DFT results

| Formula | Symmetry | Case | Functional | Result | expt. |
|---|---|---|---|---|---|
| hexagonal EuGe2 | P6/mmm | +3% (0001) biaxial strain | LDA | net spin moment 2.28 μB/atom | - |
| GeSi3O8 | C2 | -0.8% biaxial strain in the (100) plane | HSE06@PBE | calculated direct gap Eg,dir 6.747 eV | - |
| orthorhombic VTaO5 | Pmn2_1 | +1.6% (010) biaxial strain, out-of-plane dimension fixed | PBE | calculated direct gap Eg,dir 1.786 eV | - |
| HfZrNbN3 | I4mm | - | MACE-MPA-0 (machine-learned potential) | arithmetic mean of the Voigt and Reuss shear moduli 114.4 GPa; Young's modulus (Voigt–Reuss–Hill average) 302.1 GPa; elastic stiffness constant C11 454.2 GPa; elastic stiffness constant C12 259.4 GPa; elastic stiffness constant C13 162.8 GPa; elastic stiffness constant C33 452.7 GPa | - |
| trigonal Nb5HfCN5 | P3m1 | at 12 gigapascals | PBEsol | DOS near EF (about ±0.4 eV) 0.389 states/eV per atom | - |
| orthorhombic OsPAs | Pmn2_1 | at 2 gigapascals | PBEsol | atomic volume 15.5 Å³/atom | - |
| γ-TiCu | P4/nmm | +0.75% biaxial strain in the (110) plane | PET-OMat-S (machine-learned potential) | E_strained − E_unstrained 1.133 meV atom⁻¹; mean biaxial stress (tension positive) 1.684 GPa | - |
| simple cubic Sn | - | - | PBEsol | ⟨vF⟩ 13.37 10⁵ m/s; arithmetic mean of the Voigt and Reuss shear moduli 15.54 GPa; Young's modulus (Voigt–Reuss–Hill average) 42.55 GPa; elastic stiffness constant C11 134.0 GPa; elastic stiffness constant C12 14.16 GPa; elastic stiffness constant C44 3.23 GPa | Sn (I41/amd): shear modulus = 20.8 GPa (polycrystal, rolled); Sn (β, I41/amd): Young's modulus = 50 GPa |